## PtNiSi₂ in #31, (100)-oriented surface, t_film = 3.5 Å
PBEsol results
work function: 4.68 eV

## GaAl₅ in #12, neutral Al-site vacancy (site 3 of 3), simulation box of 36 atoms
PBEsol results
mean outward shift of the defect site's first shell of neighbours: -0.047 Å
largest shift of a host atom: 0.091 Å